Simulation summary

formula & space group & system & method & remark & work function [eV] \\
\hline
ZrNbN & P4/nmm & (101) surface, 9.1 Å film & r²SCAN+rVV10 & - & 4.00 \\
Ta4CoAl & P4/mcc & (110) surface, 8.8 Å film & HISS & - & 4.13 \\
(100) Ba$_{2}$In surface & Pnma, no. 62 & film thickness 15.7 Å & vdW-DF-cx & - & 0.85 \\
(010) NbRu$_{3}$Ni$_{2}$Al$_{4}$ surface & Amm2, no. 38 & film thickness 6.3 Å & HSE06 hybrid DFT & - & 4.78 \\
ThCrS3 & Pnma & (100) surface, 10.6 Å film & GGA-PBEsol & not the ground state & 4.43 \\
Rh$_{2}$Co & - & (0001)-oriented slab, slab thickness ca. 13 Å, Miller indices {111} referred to the underlying cubic lattice & MS-PBEl & - & 5.13 \\
RuNi2Cu2 & R-3m & (10-11) surface, 4.4 Å film & HSE06 hybrid DFT & - & 4.59 \\
(001) PtCu$_{2}$ surface & I4$_{1}$/amd, no. 141 & film thickness 22.3 Å & optB88-vdW & - & 5.28 \\
(010) NbPtSi surface & Pnma, no. 62 & film thickness 3.8 Å & r²SCAN+SOC & - & 4.52 \\
(100) ZrTiTe$_{3}$ surface & P2$_{1}$/m, no. 11 & film thickness 13.5 Å & GGA-PBEsol & - & 4.84 \\
(110) Sr$_{4}$CaZn surface & P4/mmm, no. 123 & film thickness 11.1 Å & WC & - & 2.62 \\
(10$\bar{1}$1) Ti$_{2}$Au$_{2}$C surface & R$\bar{3}$m, no. 166 & film thickness 10.5 Å & HSE06 hybrid DFT & - & 3.74 \\